Computed values

- rhombohedral NiAgO₃ (space group R3̄), (011̄2) slab: DFT (r2SCAN) E_surf 0.87 J m⁻²
- BiSb (space group Pmma), (012) surface: r2SCAN+D4 E_surf 0.40 J m⁻²
- hexagonal NiFe₆Mn (space group P6̄m2), (0001) slab: DFT (r2SCAN) E_surf 2.09 J m⁻²
- orthorhombic magnesium aluminum oxide (MgAl₂O₄) (space group Pmn2₁), (010) slab: DFT (r2SCAN) E_surf 1.01 J m⁻² [expt.: MgAl2O4 (spinel, Fd-3m): mean surface energy = 1.8 J/m² (surface enthalpy, derived indirectly, oxide melt solution calorimetry)]
- triclinic GaMn₂Li₂Te₅ (space group P1), (011) slab: DFT (r2SCAN) E_surf 0.33 J m⁻²
- orthorhombic dimanganese boride, (133) slab: DFT (r2SCAN) E_surf 2.54 J m⁻²
- orthorhombic In₃Pt (space group Immm), (101) slab: DFT (r2SCAN) E_surf 0.80 J m⁻²
- CsScO2 (space group I-42d), (101) surface: r2SCAN+rVV10 E_surf 0.93 J m⁻²
- Ta3O (space group R-3c), (02-21) surface: DFT (r2SCAN) E_surf 2.22 J m⁻²
- tetradymite-type Sb2Te2Se (space group R-3m), (0001) surface: r2SCAN+D4 E_surf 0.13 J m⁻²
- Zr3O (space group Cmc21), (111) surface: DFT (PBEsol) E_surf 1.92 J m⁻²
- tetragonal Be₃CoO (space group P4̄m2), (001) slab, NSP calculation: DFT (r2SCAN) E_surf 1.42 J m⁻²
- orthorhombic tricobalt boride (Co₃B) (space group Cmcm), (130) slab: DFT (r2SCAN) E_surf 2.48 J m⁻²
- tetragonal TcW₄ (space group I4/m), (312) slab: DFT (r2SCAN) E_surf 3.48 J m⁻²
- ZrFe3Co8Al4 (space group Pm-3m), (110) surface: DFT (r2SCAN) E_surf 2.35 J m⁻²
- orthorhombic divanadium phosphide (V₂P) (space group Amm2), (031) slab: DFT (r2SCAN) E_surf 2.25 J m⁻²
- C14 Laves phase Fe₂Nb (space group P6₃/mmc), (101̄1) slab: DFT (r2SCAN) E_surf 2.74 J m⁻²
- ilmenite silver antimonate (space group R3̄), (0001) slab: DFT (r2SCAN) E_surf 0.29 J m⁻²
- TiNb3B8 (space group P6/mmm), (10-11) surface: DFT (r2SCAN) E_surf 2.83 J m⁻²
- tetragonal Au₂V₅Nb (space group P4̄m2), (001) slab: DFT (r2SCAN) E_surf 2.28 J m⁻²
- triclinic CsK₄BaMg₈Ga₈(NO)F₄₈·2H₂O (space group P1), (1̄11) slab: DFT (r2SCAN) (remark: may be polar) E_surf 0.52 J m⁻²
- rhombohedral Ni₂₄Mn₃Ge₅ (space group R3̄m), (101̄4) slab: DFT (r2SCAN) E_surf 1.90 J m⁻²
- monoclinic lithium tetrabromogallate (LiGaBr₄) (space group P2₁/c), (100) slab: r2SCAN+rVV10 E_surf 0.17 J m⁻²
- orthorhombic ordered Cu₂Te₀.₅Se₂.₅ (space group Pmmn), (011) slab: DFT (r2SCAN) E_surf 0.29 J m⁻²